We ran HSE on MgZnSi$_{2}$P$_{4}$ [#82] and found that its calculated bandgap is 2.0 eV.
When Ba$_{3}$In$_{2}$ [#15] is calculated with r2SCAN+rVV10, the shear modulus G is 10 GPa and the Young modulus is 26 GPa.
When TaVO$_{5}$ (0 1 0) [#62] (on: anion) is calculated with r²SCAN, the anion-site hydrogen adsorption energy ΔE$_{ads}$ is -1.08 eV.
We ran r²SCAN on LaCdO [#129] and found that its V/N is 23 Å^3/atom.